Q: What does r2SCAN+rVV10 with HSE06 band edges give for the GaS/PbFI vdW heterojunction?
A: The CBM of GaS relative to PbFI is 0.634 eV.

Task: estimate the r2SCAN+rVV10 result for Pm-3m NiAl(110) on P-1 In4Sn3O12(001).
Answer: minimum interfacial distance 1.81 Å and interface dipole -0.02 eV

Q: What does r2SCAN+rVV10 with HSE06 band edges give for Im-3 IrP3(100) on Fm-3m AgBr(100)?
A: The VBM of IrP$_{3}$ relative to AgBr is 1.13 eV and the CBM of IrP$_{3}$ relative to AgBr is -0.12 eV.

Q: What does r2SCAN+rVV10 give for R3m BaTiO$_{3}$(11$\bar{2}$0) grown on P$\bar{4}$m2 InGaSb$_{2}$(100) [zincblende (110)]?
A: The W$_{sep}$ is 0.57 J/m2, the minimum interfacial distance is 1.86 Å and the interface dipole is -0.17 eV.

Q: What does r2SCAN+rVV10 with HSE06 band edges give for the Ru(0001)/BiOCl(001) interface?
A: The φ$_{Bn}$ is -0.05 eV.

Q: What does r2SCAN+rVV10 with HSE06 band edges give for Na(110) on BeAl2O4(101) (olivine structure)?
A: The φ$_{Bn}$ is 3.54 eV.

Q: What does a dielectric-dependent hybrid + spin-orbit coupling give for the PbGe0.75Hf0.25O3–NaSb0.75Nb0.25O3 heterointerface grown on PbGe0.75Hf0.25O3(001) (remark: this method failed a lab check: barrier for electrons)?
A: The CBM of NaSb0.75Nb0.25O3 relative to PbGe0.75Hf0.25O3 is -0.250 eV.

Q: What does r2SCAN with hybrid band edges give for amorphous Si0.6Y0.4O1.54N0.17 on 4H-SiC (remark: a learned potential made the glass; this method failed a lab check: barrier for electrons)?
A: The conduction band discontinuity (Si$_{0.6}$Y$_{0.4}$O$_{1.54}$N$_{0.17}$ relative to 4H-SiC) is 1.613 eV.

Task: estimate the a dielectric-dependent hybrid + spin-orbit coupling result for the β-In$_{0.5}$Al$_{0.5}$GaO$_{3}$–β-AlGaO$_{3}$ heterointerface grown on β-Ga$_{2}$O$_{3}$(001).
Answer: CBM of β-AlGaO3 relative to β-In0.5Al0.5GaO3 0.924 eV, calculated energy gap of β-In0.5Al0.5GaO3 4.815 eV and calculated energy gap of β-AlGaO$_{3}$ 6.044 eV

Task: estimate the r2SCAN+rVV10 with HSE06 band edges result for a P2$_{1}$/c Ba$_{2}$Bi$_{2}$O$_{5}$(011)/Fm$\bar{3}$m RbH(100) heterostructure.
Answer: VBM of Ba$_{2}$Bi$_{2}$O$_{5}$ relative to RbH -0.20 eV and CBM of Ba$_{2}$Bi$_{2}$O$_{5}$ relative to RbH -1.37 eV

Task: estimate the r2SCAN+rVV10 result for TiAl(101) on VSi-ended V3Si(001) (A15 structure).
Answer: W$_{sep}$ 4.12 J/m2, metal–substrate work of adhesion W$_{a}$ (not exceeding 2σ_metal) 4.09 J/m2, contact angle θ 0 deg and interface distance d$_{int}$ 2.17 Å

Q: What does r2SCAN+rVV10 with HSE06 band edges give for the PtSTe/ZrSeS vdW heterojunction (remark: unreliable, as it has next to no gap; this method failed a lab check: barrier for holes)?
A: The VBM of ZrSeS relative to PtSTe is -1.066 eV.

Task: estimate the DFT (r2SCAN) result for the Os/CdTe(110) interface.
Answer: interface energy 2.51 J/m2

Task: estimate the r2SCAN+rVV10 result for Pnma PtSi(101) on P-4m2 AlInP2(112) [zincblende (110)] (remark: this method failed a lab check: work of separation).
Answer: W$_{sep}$ 1.70 J/m2

Task: estimate the r2SCAN+rVV10 result for Ce(111) on LiYF4(112) (scheelite structure).
Answer: interface distance d$_{int}$ 2.03 Å

Task: estimate the r2SCAN with HSE06 band edges result for the YSi/AlN(10$\bar{1}$0) interface (remark: this method failed its lab check).
Answer: φ$_{Bn}$ 2.45 eV and φ$_{Bp}$ 3.15 eV

Q: What does DFT (r2SCAN) give for crystalline Lu on amorphous HfO2 (remark: a learned potential made the glass)?
A: The Φ$_{m}$ of the separated electrode is 3.144 eV and the W$_{sep}$ (unrelaxed) is 4.686 J/m2.

Task: estimate the r2SCAN+rVV10 with HSE06 band edges result for an I$\bar{4}$2d ZnSiAs$_{2}$(100)/Pmc2$_{1}$ AlInN$_{2}$(100) [wurtzite (11-20)] heterostructure.
Answer: VBM of ZnSiAs$_{2}$ relative to AlInN$_{2}$ 1.48 eV and CBM of ZnSiAs$_{2}$ relative to AlInN$_{2}$ 0.66 eV

Q: What does r2SCAN+rVV10 with HSE06 band edges give for the Zn(0001)/GeS monolayer contact (remark: this method failed a lab check: a barrier's change between two contacts, against spectra)?
A: The φ$_{Bn}$ is 0.946 eV and the φ$_{Bp}$ is 1.453 eV.

Q: What does r2SCAN+rVV10 with HSE06 band edges give for the Mo(110)/Ta$_{2}$O$_{5}$(111) interface?
A: The φ$_{Bn}$ is 0.89 eV.

Q: What does r2SCAN+rVV10 with HSE06 band edges give for Ir(111) on SiO2(100) (rutile structure)?
A: The φ$_{Bn}$ is 3.27 eV.

Q: What does r2SCAN+rVV10 give for Pnma NiSi(001) on Immm K2PtS2(011)?
A: The minimum interfacial distance is 2.28 Å and the interface dipole is 2.79 eV.

Q: What does r2SCAN+rVV10 give for Pm$\bar{3}$m SrZrO$_{3}$(110) grown on P2$_{1}$3 ZrOS(110)?
A: The W$_{sep}$ is 1.97 J/m2, the minimum interfacial distance is 2.01 Å and the interface dipole is -1.04 eV.

Task: estimate the r2SCAN+rVV10 result for Fm$\bar{3}$m Al(100) grown on P4/nmm BaHCl(001).
Answer: minimum interfacial distance 2.82 Å and interface dipole 0.23 eV

Q: What does r2SCAN+rVV10 with HSE06 band edges give for RuAl(110) on HfO2(110) (polar orthorhombic hafnia structure)?
A: The φ$_{Bn}$ is 2.92 eV.

Q: What does r2SCAN+rVV10 with HSE06 band edges give for the P4/mmm TaRu(101)/F$\bar{4}$3m CdSe(110) interface (remark: this method failed a lab check: a barrier's change between two metals on one substrate)?
A: The φ$_{Bn}$ is -0.40 eV and the φ$_{Bp}$ is 1.79 eV.

Q: What does r2SCAN+rVV10 give for Fm$\bar{3}$m HoS(100) grown on Pnma BaH$_{2}$(100) (remark: this method failed a lab check: work of separation)?
A: The W$_{sep}$ is 0.90 J/m2.

Task: estimate the r2SCAN with HSE06 band edges result for the Zr$_{3}$Ir/InGaP$_{2}$(110) interface (remark: this method failed its lab check).
Answer: φ$_{Bn}$ 0.78 eV and φ$_{Bp}$ 0.95 eV

Q: What does r2SCAN+rVV10 give for F$\bar{4}$3m CdS(110) grown on P$\bar{4}$m2 AlInAs$_{2}$(100) [zincblende (110)], fit 3?
A: The W$_{sep}$ is 0.70 J/m2, the minimum distance across the interface is 2.28 Å and the interface dipole is 0.00 eV.

Q: What does DFT (r2SCAN) give for Sb in place of Ge at the interface of TiGe2(010) on Ge(001) (1.24×10¹⁴ per cm²) (remark: the Fermi level reaches a band edge; an idealized interface; this method failed its lab check)?
A: The Schottky barrier height for electrons is 0.27 eV and the hole Schottky barrier height is 0.08 eV.

Q: What does r2SCAN+rVV10 with HSE06 band edges give for a F$\bar{4}$3m InSb(110)/I$\bar{4}$2d ZnSnP$_{2}$(110) heterostructure?
A: The VBM of InSb relative to ZnSnP$_{2}$ is 0.42 eV and the CBM of InSb relative to ZnSnP$_{2}$ is -1.21 eV.

Task: estimate the r2SCAN+rVV10 with HSE06 band edges result for the Na(110)/polar orthorhombic hafnia-structured HfO$_{2}$(210) interface.
Answer: φ$_{Bn}$ 1.43 eV